Calculated properties

With ωB97M-V//ωB97X-D3(BJ), we obtain for gaseous B(allyl)Me2 (name: (allyl)dimethylborane) a C 2p character of the vertically ionized orbital of 87 %, a H 1s character of the vertically ionized orbital of 5 %, a B 2p character of the vertically ionized orbital of 4 % and an rms radius of the hole orbital for vertical ionization of 1.8 angstrom.
With ωB97M-V//ωB97X-D3(BJ), we obtain for gaseous AlH2(nBu) (name: butyldihydridoaluminium) a C 2p character of the vertically ionized orbital of 57 %, a H 1s character of the vertically ionized orbital of 25 %, an Al 3p character of the vertically ionized orbital of 13 % and an rms radius of the hole orbital for vertical ionization of 1.8 angstrom.